Relaxed structures from a DFT study of interstitial O near the interface of amorphous ZrO2 on amorphous Al2O3

They can include metastable forms and reference structures, such as a clean host or a free molecule. Learned potentials proposed many of the starting structures, and made any amorphous part.

A periodic cell (Al52O159Zr40), relaxed in HSE06:
251
Lattice="11 0 0 0 11 0 0 0 23.5601" pbc="T T T"
Al 3.217 7.196 0.097
O 0.705 4.549 0.178
Zr 10.968 6.553 0.239
Zr 4.642 2.23 0.431
O 9.65 3.065 0.542
O 7.054 7.248 0.491
Zr 1.151 9.624 0.511
O 2.361 0.247 0.641
O 3.651 5.483 0.569
Zr 8.177 1.741 0.784
O 10.048 8.256 1.065
Zr 7.999 8.909 1.063
Zr 4.476 9.995 1.071
O 1.61 7.635 1.264
O 4.341 7.792 1.445
O 8.566 10.914 1.48
O 7.407 5.011 1.613
O 0.923 2.022 1.752
O 6.292 9.803 1.783
Zr 5.314 5.816 1.89
O 4.393 1.077 2.027
O 4.992 3.687 1.978
O 10.222 5.85 2.105
Zr 0.006 3.835 2.21
O 0.684 9.897 2.456
O 6.999 1.636 2.587
O 3.258 9.876 2.69
Zr 2.13 0.671 2.828
Zr 10.617 8.126 3.085
O 8.487 8.943 3.128
O 1.581 4.376 3.161
Zr 2.965 7.936 3.274
Zr 8.26 5.353 3.408
O 3.917 6.147 3.379
O 6.635 6.714 3.382
Zr 7.44 10.803 3.438
Zr 5.235 2.415 3.583
O 9.487 3.631 3.598
O 1.227 7.143 3.917
O 9.084 0.733 4.22
O 3.348 1.625 4.158
O 6.951 3.932 4.218
O 9.397 6.966 4.388
O 1.026 0.774 4.519
O 6.083 9.594 4.478
O 4.451 3.934 4.697
Zr 2.708 4.985 4.655
Zr 7.472 7.972 4.875
Zr 8.367 2.507 5.021
O 10.892 8.985 4.999
O 6.504 1.465 5.136
O 3.481 8.409 5.14
Zr 10.424 10.858 5.543
O 1.868 3.407 5.7
O 7.532 5.995 5.7
O 8.492 9.668 5.667
Zr 2.369 1.416 6.019
Zr 5.858 4.76 5.998
Zr 10.925 7.161 6.067
O 1.624 5.943 6.164
Zr 4.806 9.459 6.158
O 4.17 0.418 6.319
O 10.034 1.955 6.286
O 10.234 5.188 6.308
O 4.17 5.901 6.467
O 7.751 3.497 6.688
O 6.526 8.334 6.661
O 1.31 10.879 6.805
O 4.907 3.262 7.192
Zr 0.763 4.142 7.233
Zr 5.769 1.421 7.457
Zr 8.527 5.265 7.526
O 1.129 8.1 7.451
O 9.42 7.311 7.65
Zr 7.831 9.725 7.577
O 9.938 10.478 7.589
O 7.798 0.829 7.655
Zr 2.896 6.911 7.687
O 1.586 2.328 7.934
O 5.843 10.368 7.933
O 6.455 5.296 7.973
O 3.795 8.739 7.967
Zr 9.581 1.622 8.262
O 10.037 3.74 8.428
O 1.579 5.458 8.545
Zr 0.754 9.878 8.463
O 4.018 1.015 8.914
Zr 5.129 4.23 9.026
O 6.188 2.426 9.225
O 4.12 6.06 9.44
O 0.017 0.735 9.528
O 8.391 9.262 9.479
Zr 4.332 10.051 9.543
O 8.629 5.59 9.551
Zr 2.273 1.781 9.794
O 3.251 3.64 9.766
O 2.213 10.43 9.804
Zr 9.486 7.447 9.909
O 0.082 8.704 10.043
O 8.973 2.183 10.12
O 5.784 8.516 10.173
O 2.318 7.4 10.298
Zr 2.177 5.326 10.484
O 0.863 3.729 10.644
Zr 9.63 4.067 10.614
O 5.846 10.963 10.692
Zr 5.609 1.898 11.104
O 5.612 4.048 11.06
O 10.647 6.066 11.092
Zr 4.487 7.289 11.088
Zr 7.3 9.617 11.183
O 3.677 9.128 11.447
Zr 10.204 0.864 11.466
O 3.705 1.608 11.469
O 8.471 7.856 11.587
Zr 1.572 8.945 11.571
O 1.3 1.443 11.75
O 8.243 0.33 11.913
O 8.257 4.461 12.117
O 10.197 2.747 12.25
O 3.275 5.911 12.197
O 6.188 6.572 12.186
Al 6.541 4.843 12.259
O 10.967 10.112 12.279
Al 0.9 3.181 12.366
Al 2.736 1.212 12.924
O 6.462 2.08 12.922
Al 10.794 6.274 12.862
O 1.151 7.455 13.009
Al 7.572 7.346 13.107
O 6.985 9.098 13.149
O 0.709 4.787 13.208
O 2.113 10.461 13.395
Al 8.106 1.323 13.498
O 2.212 2.88 13.558
O 9.122 6.303 13.671
O 4.233 0.634 13.843
O 9.828 0.749 13.827
Al 2.767 6.57 13.806
O 6.631 4.633 14.016
Al 8.415 4.545 14.107
O 3.56 8.177 14.13
Al 0.319 10.665 14.05
Al 5.623 1.512 14.408
O 8.638 2.812 14.427
Al 3.573 10 14.429
O 7.033 0.443 14.697
O 4.396 5.872 14.66
Al 1.52 4.05 14.849
Al 6.858 9.672 14.825
O 6.785 7.325 14.888
O 0.838 1.168 15.093
Al 10.206 2.101 15.079
O 1.962 5.79 15.244
Al 4.915 7.537 15.183
Al 5.418 4.62 15.283
O 5.186 9.485 15.423
O 10.797 9.616 15.37
O 5.223 2.834 15.521
O 10.811 3.809 15.459
O 8.22 9.162 15.83
O 8.409 5.189 15.952
O 3.026 10.735 15.956
Al 8.19 7.293 16.083
Al 2.174 1.288 16.235
O 2.368 3.145 16.183
O 9.967 7.057 16.362
O 9.591 1.199 16.48
Al 9.308 10.402 16.535
Al 10.2 5.148 16.586
Al 0.041 8.436 16.657
O 4.332 7.381 16.849
O 5.839 4.855 17.045
Al 2.204 6.187 16.987
Al 4.349 10.283 17.156
O 5.239 0.752 17.332
Al 5.471 2.419 17.293
O 1.605 7.868 17.317
O 7.22 2.8 17.515
Al 7.626 4.589 17.479
O 0.673 5.427 17.513
O 7.323 7.143 17.657
Al 8.486 1.621 17.757
O 10.362 9.699 17.79
O 8.018 10.938 17.827
O 2.451 1.496 17.945
Al 2.523 3.337 17.974
Al 5.603 7.635 17.999
O 9.529 4.269 18.066
O 3.165 5.153 18.068
O 5.561 9.363 18.206
O 2.986 10.035 18.394
O 4.386 3.151 18.572
Al 4.885 4.966 18.623
Al 2.135 8.618 18.841
Al 6.936 10.173 18.942
O 1.125 3.479 19.133
Al 0.08 4.947 19.174
O 7.547 5.036 19.218
O 9.096 2.006 19.335
O 5.307 6.577 19.354
O 9.673 6.678 19.422
Al 7.931 6.87 19.42
Al 10.692 10.339 19.418
Al 2.687 0.472 19.452
O 7.688 8.769 19.72
O 0.87 0.567 19.799
Al 8.752 3.776 19.77
O 0.629 8.88 19.756
O 1.091 6.159 20.1
O 3.001 7.909 20.175
O 6.701 0.375 20.302
Al 10.902 7.411 20.329
Al 0.994 2.264 20.409
O 2.744 1.989 20.462
O 5.28 4.434 20.461
Al 3.93 3.228 20.63
O 9.46 10.74 20.578
O 10.18 4.226 20.729
Al 8.277 1.209 20.754
O 3.738 10.618 20.761
Al 2.617 6.32 21.017
O 7.795 2.982 21.065
Al 5.656 6.069 21.196
O 7.243 6.895 21.176
O 2.921 4.551 21.391
Al 7.241 8.643 21.431
Al 3.933 8.864 21.396
Al 5.266 0.242 21.454
O 5.024 2.223 21.632
O 5.644 9.322 21.669
Al 6.356 3.431 21.865
O 4.262 6.956 21.948
O 10.468 7.753 22.041
O 0.475 2.482 22.104
O 10.972 9.064 22.317
Al 9.662 10.52 22.34
O 8.548 0.95 22.507
Al 10.315 3.857 22.558
O 6.319 5.04 22.615
O 1.829 6.482 22.641
O 8.315 9.335 22.639
O 9.37 5.459 22.987
O 3.114 8.983 23.077
O 5.088 0.326 23.231
Al 2.453 4.568 23.151
O 0.059 0.179 23.272
O 6.592 2.653 23.515
O 2.771 2.817 23.477
Al 7.692 5.693 23.527
Al 1.241 1.613 23.556

A periodic cell (Al52O159Zr40, charge -1, net moment 1 μB), relaxed in HSE06:
251
Lattice="11 0 0 0 11 0 0 0 23.5601" pbc="T T T"
O 0.698 4.629 0.128
Zr 10.882 6.639 0.145
Zr 4.644 2.229 0.443
Zr 1.241 9.697 0.435
O 3.738 5.498 0.539
O 6.828 7.163 0.489
O 2.46 0.337 0.558
O 9.718 2.986 0.575
Zr 8.194 1.714 0.771
O 9.647 7.959 1.147
Zr 7.833 8.84 1.071
Zr 4.428 10.049 1.066
O 1.235 7.768 1.423
O 4.26 7.809 1.459
O 8.47 10.863 1.453
O 7.366 4.981 1.617
O 1 2.06 1.739
Zr 5.368 5.822 1.911
O 6.182 9.774 1.865
O 4.415 1.059 2.046
O 4.986 3.674 1.988
O 10.125 5.677 2.093
Zr 10.988 3.847 2.205
O 0.488 10.079 2.313
O 7.018 1.668 2.588
O 3.069 9.856 2.59
Zr 2.09 0.719 2.826
Zr 10.626 8.304 2.934
O 1.619 4.4 3.112
O 8.451 9.022 3.151
Zr 2.952 7.915 3.252
Zr 8.347 5.378 3.354
O 3.937 6.149 3.392
O 6.7 6.747 3.354
Zr 7.419 10.821 3.409
Zr 5.259 2.413 3.594
O 9.53 3.622 3.666
O 1.184 7.161 3.93
O 3.343 1.647 4.157
O 6.988 3.964 4.221
O 9.032 0.712 4.296
O 9.457 7.02 4.324
O 1.022 0.786 4.531
O 6.127 9.658 4.532
Zr 2.755 4.897 4.612
O 4.499 3.92 4.727
Zr 7.524 7.989 4.88
O 10.975 9.093 4.876
Zr 8.366 2.535 5.056
O 3.495 8.458 5.066
O 6.481 1.533 5.175
Zr 10.41 10.866 5.577
O 1.813 3.387 5.676
O 7.572 6.039 5.719
Zr 0.148 7.192 5.764
O 8.587 9.547 5.771
Zr 2.377 1.416 6.031
Zr 5.923 4.764 6.01
O 1.733 5.911 6.098
Zr 4.827 9.453 6.167
O 4.195 0.415 6.326
O 10.064 1.986 6.311
O 10.276 5.455 6.481
O 4.243 5.917 6.503
O 6.49 8.311 6.644
O 7.806 3.574 6.702
O 1.339 10.876 6.822
O 4.958 3.248 7.195
Zr 0.747 4.156 7.23
O 1.073 8.056 7.381
Zr 5.808 1.378 7.451
O 7.821 0.79 7.621
Zr 8.508 5.383 7.591
O 9.973 10.468 7.619
Zr 2.927 6.876 7.683
Zr 7.881 9.549 7.665
O 1.63 2.36 7.933
O 8.947 7.543 7.933
O 6.46 5.304 8.006
O 3.756 8.731 7.952
O 5.861 10.328 7.969
Zr 9.565 1.605 8.268
O 10.054 3.746 8.432
O 1.622 5.43 8.523
Zr 0.767 9.837 8.451
O 4.002 0.99 8.921
Zr 5.133 4.2 9.019
O 6.187 2.391 9.24
O 4.131 6.043 9.438
O 0.052 0.752 9.528
Zr 4.333 10.038 9.539
O 8.642 5.58 9.615
O 8.464 9.492 9.65
Zr 2.263 1.757 9.793
O 3.264 3.627 9.785
O 2.212 10.397 9.821
Zr 9.433 7.504 9.975
O 0.095 8.687 10.042
O 8.98 2.178 10.124
O 5.808 8.508 10.165
O 2.325 7.385 10.285
Zr 2.191 5.316 10.483
Zr 9.648 4.067 10.617
O 0.868 3.73 10.655
O 5.789 10.958 10.748
Zr 5.593 1.903 11.122
O 5.63 4.048 11.059
O 10.647 6.076 11.108
Zr 4.507 7.275 11.079
Zr 7.271 9.666 11.245
Zr 10.194 0.849 11.457
O 3.688 1.613 11.482
O 3.687 9.097 11.454
O 8.414 7.877 11.633
Zr 1.578 8.932 11.562
O 1.287 1.427 11.763
O 8.218 0.377 11.954
O 8.269 4.45 12.14
O 3.279 5.906 12.197
O 6.178 6.565 12.209
O 10.197 2.727 12.257
Al 6.554 4.838 12.265
O 10.957 10.095 12.284
Al 0.897 3.169 12.371
Al 2.723 1.202 12.932
O 6.441 2.091 12.944
Al 10.797 6.269 12.871
O 1.161 7.447 13.018
Al 7.546 7.354 13.145
O 0.702 4.776 13.216
O 6.964 9.108 13.21
O 2.11 10.443 13.397
Al 8.102 1.338 13.522
O 2.213 2.876 13.558
O 9.12 6.307 13.686
O 9.819 0.733 13.849
Al 2.771 6.567 13.806
O 4.22 0.629 13.862
O 6.636 4.629 14.024
Al 8.421 4.545 14.108
O 3.566 8.171 14.145
Al 0.311 10.65 14.051
Al 5.609 1.512 14.418
O 8.643 2.812 14.447
Al 3.567 9.989 14.439
O 7.026 0.462 14.727
O 4.397 5.864 14.671
Al 1.521 4.041 14.848
O 6.782 7.3 14.912
Al 6.857 9.697 14.871
O 0.848 1.155 15.08
Al 10.213 2.089 15.083
O 1.963 5.784 15.242
Al 4.919 7.529 15.193
Al 5.428 4.617 15.292
O 10.8 9.612 15.391
O 5.226 2.83 15.534
O 10.817 3.794 15.459
O 5.185 9.481 15.45
O 8.223 9.158 15.852
O 8.411 5.179 15.959
O 3.014 10.707 15.97
Al 8.198 7.277 16.087
Al 2.173 1.271 16.233
O 2.366 3.127 16.176
O 9.974 7.046 16.347
O 9.617 1.192 16.496
Al 10.195 5.125 16.584
Al 9.329 10.394 16.553
Al 0.04 8.421 16.672
O 4.341 7.387 16.856
O 5.862 4.857 17.045
Al 2.191 6.175 16.986
Al 4.346 10.248 17.168
O 5.234 0.72 17.329
Al 5.477 2.384 17.294
O 1.601 7.856 17.336
O 7.224 2.772 17.543
Al 7.639 4.561 17.489
O 0.666 5.412 17.502
O 7.338 7.134 17.663
Al 8.519 1.619 17.778
O 10.381 9.686 17.817
O 8.036 10.936 17.833
O 2.436 1.482 17.943
Al 2.526 3.324 17.966
O 9.52 4.208 18.042
O 3.159 5.144 18.048
Al 5.618 7.616 18.003
O 5.574 9.345 18.234
O 2.978 10.021 18.413
O 4.376 3.133 18.515
Al 4.87 4.936 18.597
Al 2.115 8.608 18.864
Al 6.963 10.158 18.946
O 1.123 3.487 19.121
Al 0.079 4.969 19.173
O 7.579 5.022 19.23
O 5.299 6.544 19.334
O 9.741 6.642 19.295
O 9.156 1.963 19.359
Al 7.997 6.853 19.397
Al 2.692 0.48 19.452
Al 10.707 10.318 19.457
O 7.763 8.764 19.701
O 0.88 0.561 19.812
Al 8.774 3.744 19.775
O 0.63 8.861 19.822
O 1.119 6.172 20.091
O 3.029 7.922 20.175
O 6.743 0.372 20.296
Al 0.983 2.274 20.395
O 5.27 4.396 20.409
Al 10.874 7.379 20.354
O 2.74 2.01 20.452
O 9.501 10.681 20.646
Al 3.909 3.247 20.682
O 10.185 4.244 20.719
Al 8.336 1.156 20.78
O 3.77 10.651 20.751
Al 2.615 6.351 21.02
O 7.819 2.93 21.059
Al 5.703 6.029 21.126
O 7.267 6.886 21.131
Al 3.981 8.901 21.34
Al 5.311 0.249 21.449
O 2.928 4.598 21.409
Al 7.286 8.629 21.403
O 5.021 2.215 21.64
O 5.687 9.329 21.598
Al 6.382 3.383 21.855
O 4.347 6.964 21.899
O 10.161 7.304 21.935
O 0.499 2.528 22.087
Al 9.724 10.434 22.424
O 8.574 0.899 22.528
O 6.323 5 22.543
Al 10.317 3.868 22.574
O 10.991 9.027 22.588
O 1.914 6.591 22.693
O 8.27 9.303 22.688
O 9.276 5.318 23.045
O 3.201 8.988 23.048
O 5.158 0.317 23.232
Al 2.457 4.63 23.173
O 0.095 0.273 23.291
Al 1.274 1.668 23.534
O 6.604 2.643 23.517
O 2.802 2.885 23.467
Al 7.636 5.653 23.53
Al 3.46 7.183 23.508

A periodic cell (Al52O159Zr40, charge -1, net moment 1 μB), relaxed in HSE06:
251
Lattice="11 0 0 0 11 0 0 0 23.5601" pbc="T T T"
Al 1.245 1.66 0.031
Zr 10.922 6.599 0.123
Al 3.225 7.214 0.102
O 0.703 4.583 0.155
Zr 4.649 2.227 0.434
Zr 1.181 9.664 0.439
O 7.037 7.223 0.48
O 2.394 0.289 0.624
O 9.71 3.008 0.586
O 3.656 5.505 0.583
Zr 8.205 1.724 0.775
O 9.991 8.253 1.032
Zr 7.974 8.894 1.034
Zr 4.472 10.014 1.079
O 1.587 7.676 1.278
O 4.332 7.8 1.471
O 8.546 10.903 1.498
O 7.362 4.99 1.624
O 0.987 2.077 1.797
O 6.283 9.787 1.788
Zr 5.322 5.814 1.9
O 4.429 1.065 2.033
O 4.978 3.68 1.993
O 10.144 5.831 2.088
Zr 0.003 3.888 2.202
O 0.654 9.946 2.421
O 7.02 1.645 2.601
O 3.239 9.876 2.692
Zr 2.106 0.675 2.84
Zr 10.594 8.23 2.998
O 1.595 4.433 3.145
O 8.502 8.954 3.119
Zr 2.962 7.933 3.246
Zr 8.299 5.378 3.374
O 3.93 6.147 3.396
O 6.667 6.73 3.373
Zr 7.451 10.804 3.413
Zr 5.256 2.395 3.586
O 9.527 3.659 3.643
O 1.177 7.173 3.925
O 3.35 1.63 4.16
O 6.983 3.949 4.218
O 9.065 0.727 4.263
O 9.442 6.997 4.376
O 1.03 0.773 4.546
O 6.109 9.62 4.481
Zr 2.77 4.904 4.636
O 4.499 3.902 4.726
Zr 7.5 7.975 4.882
O 10.929 9.068 4.924
Zr 8.371 2.53 5.041
O 3.473 8.41 5.114
O 6.5 1.512 5.173
Zr 10.412 10.872 5.574
O 1.826 3.385 5.689
O 7.557 6.023 5.716
O 8.522 9.609 5.725
Zr 0.147 7.181 5.805
Zr 2.382 1.41 6.035
Zr 5.917 4.741 6.014
O 1.733 5.912 6.107
Zr 4.818 9.445 6.146
O 4.198 0.404 6.316
O 10.052 1.977 6.308
O 10.28 5.437 6.491
O 4.235 5.887 6.496
O 6.483 8.304 6.634
O 7.807 3.565 6.692
O 1.339 10.874 6.833
O 4.954 3.232 7.2
Zr 0.754 4.149 7.243
O 1.079 8.05 7.404
Zr 5.805 1.367 7.461
O 7.816 0.788 7.646
Zr 8.505 5.373 7.587
Zr 7.877 9.556 7.649
O 9.963 10.456 7.604
Zr 2.937 6.879 7.682
O 1.618 2.352 7.941
O 8.96 7.544 7.902
O 6.457 5.29 8.007
O 3.766 8.726 7.955
O 5.861 10.316 7.958
Zr 9.561 1.604 8.274
O 10.051 3.739 8.434
O 1.628 5.431 8.525
Zr 0.758 9.84 8.457
O 3.994 0.98 8.904
Zr 5.13 4.191 9.027
O 6.181 2.384 9.249
O 4.134 6.041 9.44
O 0.036 0.738 9.529
Zr 4.332 10.033 9.536
O 8.644 5.585 9.605
O 8.458 9.483 9.638
Zr 2.27 1.754 9.794
O 3.259 3.625 9.787
O 2.209 10.396 9.822
Zr 9.431 7.507 9.965
O 0.092 8.685 10.047
O 8.978 2.181 10.129
O 5.809 8.506 10.165
O 2.328 7.387 10.286
Zr 2.189 5.322 10.486
Zr 9.649 4.071 10.619
O 0.864 3.736 10.653
O 5.791 10.957 10.736
Zr 5.61 1.899 11.141
O 5.63 4.044 11.066
O 10.645 6.079 11.105
Zr 4.509 7.275 11.081
Zr 7.272 9.665 11.239
Zr 10.191 0.854 11.464
O 3.7 1.609 11.479
O 3.689 9.099 11.453
O 8.415 7.878 11.627
Zr 1.578 8.935 11.565
O 1.294 1.433 11.755
O 8.21 0.383 11.954
O 8.269 4.453 12.137
O 3.283 5.908 12.2
O 6.181 6.568 12.209
O 10.2 2.732 12.257
Al 6.555 4.84 12.268
O 10.959 10.102 12.284
Al 0.9 3.174 12.369
Al 2.729 1.207 12.93
Al 10.799 6.272 12.869
O 6.441 2.097 12.964
O 1.163 7.45 13.016
Al 7.55 7.357 13.145
O 0.707 4.78 13.212
O 6.968 9.111 13.205
O 2.113 10.45 13.392
Al 8.1 1.343 13.529
O 2.214 2.877 13.558
O 9.124 6.311 13.683
O 9.822 0.741 13.845
Al 2.776 6.57 13.809
O 4.222 0.635 13.866
O 6.64 4.64 14.027
Al 8.425 4.552 14.111
O 3.565 8.177 14.147
Al 0.314 10.656 14.052
Al 5.607 1.514 14.443
O 8.646 2.819 14.446
Al 3.565 9.994 14.44
O 7.03 0.463 14.734
O 4.402 5.878 14.674
Al 1.524 4.042 14.85
O 6.786 7.31 14.914
Al 6.858 9.697 14.869
O 0.847 1.159 15.087
Al 10.215 2.096 15.084
O 1.969 5.781 15.241
Al 4.921 7.541 15.201
Al 5.431 4.632 15.295
O 5.185 9.487 15.447
O 10.8 9.612 15.381
O 5.216 2.852 15.533
O 10.818 3.802 15.458
O 8.224 9.162 15.851
O 8.413 5.19 15.958
O 3.007 10.706 15.968
Al 8.199 7.287 16.097
Al 2.174 1.271 16.242
O 2.365 3.127 16.184
O 9.976 7.054 16.359
O 9.608 1.2 16.491
Al 9.323 10.403 16.548
Al 10.2 5.136 16.588
Al 0.046 8.432 16.673
O 4.354 7.398 16.866
Al 2.195 6.173 16.986
O 5.859 4.863 17.053
Al 4.351 10.259 17.163
O 5.221 0.746 17.282
Al 5.47 2.409 17.295
O 1.615 7.858 17.315
O 7.218 2.785 17.522
Al 7.642 4.57 17.487
O 0.675 5.408 17.503
O 7.34 7.144 17.675
Al 8.502 1.625 17.767
O 10.377 9.704 17.802
O 8.027 10.942 17.83
O 2.45 1.484 17.952
Al 2.525 3.327 17.975
O 9.523 4.23 18.046
O 3.172 5.142 18.047
Al 5.622 7.635 18.02
O 5.587 9.367 18.23
O 2.992 10.019 18.407
O 4.388 3.142 18.561
Al 4.885 4.958 18.617
Al 2.134 8.598 18.853
Al 6.978 10.157 18.96
O 1.129 3.482 19.134
Al 0.088 4.971 19.179
O 7.572 5.028 19.224
O 9.114 2 19.346
O 9.737 6.635 19.34
O 5.295 6.566 19.356
Al 7.993 6.851 19.416
Al 10.714 10.316 19.447
Al 2.7 0.464 19.463
O 7.759 8.761 19.721
O 0.889 0.555 19.818
Al 8.772 3.767 19.778
O 0.626 8.844 19.754
O 1.135 6.168 20.074
O 3.03 7.92 20.179
O 6.727 0.376 20.3
Al 1.005 2.265 20.41
O 5.293 4.42 20.444
Al 10.895 7.382 20.374
O 2.757 1.993 20.46
Al 3.937 3.233 20.647
O 9.485 10.746 20.596
O 10.196 4.231 20.727
Al 8.307 1.195 20.767
O 3.769 10.622 20.763
Al 2.635 6.336 21.016
O 7.816 2.972 21.077
Al 5.667 6.062 21.181
O 7.258 6.881 21.152
O 2.942 4.567 21.399
Al 7.292 8.626 21.427
Al 3.972 8.862 21.393
Al 5.298 0.234 21.455
O 5.035 2.221 21.641
O 5.688 9.316 21.642
Al 6.372 3.419 21.869
O 4.288 6.964 21.951
O 10.258 7.387 21.981
O 0.496 2.495 22.104
O 0.116 9.228 22.335
Al 9.741 10.505 22.364
O 8.566 0.935 22.515
Al 10.317 3.844 22.568
O 6.298 5.029 22.607
O 1.852 6.516 22.638
O 8.331 9.348 22.645
O 9.309 5.322 23.042
O 3.165 8.999 23.081
O 5.12 0.321 23.232
Al 2.456 4.597 23.156
O 0.02 0.294 23.403
O 6.607 2.653 23.527
O 2.789 2.851 23.484
Al 7.667 5.652 23.538
